First-principles data

crystal & symmetry & system & method & remark & result \\
\hline
Ag2GaAlSe4 & I-4 & self-trapped hole & r2SCAN+rVV10 & no self-trapped carrier was found & trapping energy E$_{trap}$ 0.00 eV \\
Al$_{0.875}$Mo$_{0.125}$N & P6$_{3}$mc, no. 186 & substitutionally disordered alloy & r²SCAN & - & alloy formation energy relative to the end members 107.2 meV/atom; enthalpic interaction parameter 1.960 eV per shared site; total spin moment per atom 0.03 μB/atom; mass per unit volume 3.83 g/cm³; relative excess volume V^E/V$_{Vegard}$ 1.6 % \\
K2NiF4-type calcium orthogermanate (001) surface & - & top layer O, then Ca, from the bulk band edges & r²SCAN & - & E$_{vac}$ − E$_{CBM}$ 0.59 eV \\
elpasolite Rb$_{2}$KFeF$_{6}$ (100) surface & - & top layer a half layer of Rb, then F, from the bulk band edges & r2SCAN+U & - & ionization potential 5.74 eV \\
Cr$_{2.25}$Fe$_{0.75}$C & Pnma, no. 62 & substitutionally disordered alloy & r²SCAN & - & formation enthalpy 0.15 eV atom⁻¹ \\
PbSnTe$_{2}$ & R3m, no. 160 & tellurium vacancy defect, site 3a at 0 0 0.77 & r2SCAN+rVV10 with HSE06 band edges & further charges may be stable & charge-state transition level (+2/0) referenced to the VBM 0.32 eV; charge-state transition level (+2/0) under the CBM 0.21 eV \\
indium vanadate-V & - & oxygen vacancy defect, site 4g at 0.29 0.4 0.04 & r2SCAN with HSE06 band edges & further charges may be stable & zero-phonon energy for hole capture at a centre of charge +1 2.42 eV; relaxation energy E$_{rel}$ (hole capture, initial charge +1) 0.68 eV; mean phonon energy ħω for hole capture at q = +1 77 meV; S (Huang–Rhys, lower bound) for h⁺ capture at q = +1 8.8; classical activation energy for non-radiative capture of a hole by the defect with charge +1 1.12 eV; vertical emission energy for radiative hole capture by the +1 state 1.75 eV \\
BaIn$_{2}$Se$_{4}$ & Fddd, no. 70 & nitrogen incorporated on the selenium sublattice, site 32h at 0.0 0.09 0.25 & r2SCAN+rVV10 with HSE06 band edges & - & number of unpaired electrons in the 0 charge state 1; number of unpaired electrons in the -1 charge state 0.00 \\
hexagonal lanthanum oxide & P$\bar{3}$m1, no. 164 & oxygen vacancy defect, site 2d at 1/3 2/3 0.65 & r2SCAN with HSE06 band edges & further charges may be stable & emission FWHM at 300 K for hole capture in charge state +1 0.59 eV \\
Sr$_{4}$Cu$_{2}$O$_{7}$ & P2$_{1}$/c, no. 14 & promethium incorporated on the strontium sublattice, site 4e at 0.29 0.22 0.21, in equilibrium with the phases into which the crystal would decompose & r2SCAN with HSE06 band edges & further charges may be stable & formation energy (E$_{F}$ = E$_{g}$/2) -0.30 eV \\
spinel magnesium orthogermanate & - & oxygen vacancy defect, in the growth that favours it most & r2SCAN with HSE06 band edges & further charges may be stable & defect formation energy ΔH$_{D}$,q (q = +2, E$_{F}$ = E$_{V}$) -2.82 eV; defect formation energy ΔH$_{D}$,q (q = +1, E$_{F}$ = E$_{V}$) -0.70 eV; defect formation energy ΔH$_{D}$,q (q = 0, E$_{F}$ = E$_{V}$) 1.85 eV \\
ZnBeSe2 & P-4m2 & (100) surface, ending in BeSe over ZnSe, from the bulk band edges & r²SCAN & - & E$_{vac}$ − E$_{CBM}$ 3.02 eV \\